* BaAl2 [Fd-3m]: r2SCAN Drude plasma energy 4.9 eV, rms electron speed at E_F 0.69 ×10⁶ m/s, spin-summed density of states at the Fermi energy 0.49 per eV per atom, electron-phonon coupling strength 0.65, λ_tr 0.66, phonon energy at which the cumulative transport electron-phonon coupling reaches half its total 14 meV
* Cd1 Co1 Tb4 [F-43m, cubic]: r2SCAN Drude plasma energy 1.9 eV, rms electron speed at E_F 0.23 ×10⁶ m/s, spin-summed density of states at the Fermi energy 0.66 per eV per atom, electron-phonon coupling strength 0.50, λ_tr 0.51, phonon energy at which the cumulative transport electron-phonon coupling reaches half its total 8.8 meV
* Hf1 Si1 V1 [P4/nmm, tetragonal]: PBEsol+SOC a-axis plasma energy 4.0 eV, Drude plasma energy ħω_p in the c direction 2.7 eV
* Ca2 Ni1 Si3 [Fmmm, orthorhombic]: r2SCAN Drude plasma energy 3.4 eV, rms electron speed at E_F 0.48 ×10⁶ m/s, spin-summed density of states at the Fermi energy 0.38 per eV per atom, electron-phonon coupling strength 0.28, λ_tr 0.29, phonon energy at which the cumulative transport electron-phonon coupling reaches half its total 26 meV